[LAK on r2SCAN geometries] amorphous In-Zn oxide (In:Zn = 1:5), In atom (neighbours O at 2.07, 2.08, 2.13, 2.14 and 2.18 Å; nearest metal Zn at 2.82 Å; 5.03 Å from the defect) at an O vacancy holding one H (charge 0; as H on metal; the missing O was bonded to 2 In and 1 Zn; nearest metals Zn at 2.0 Å, In at 2.1 Å, In at 2.6 Å, Zn at 2.8 Å and Zn at 3.0 Å) (remark: not checked against measurements; a learned potential made the glass; it may ionize in a larger cell; the isotropic part lacks core polarization; this form is never the stable one in HSE06): isotropic hyperfine constant A_iso of ¹¹⁵In = 84.0 MHz, principal value of A(¹¹⁵In) with the smallest magnitude = 80.0 MHz, A_mid(¹¹⁵In) (hyperfine principal value of intermediate magnitude) = 80.0 MHz, A_max(¹¹⁵In) (hyperfine principal value of largest magnitude) = 90.0 MHz